Calculated properties

## Mg4Pd2In5 (space group P2/m, No. 10)
r2SCAN meta-GGA results
elastic stiffness C46: 3.0 GPa

## orthorhombic WTe2
r2SCAN+rVV10 results
volume: 26 Å³/atom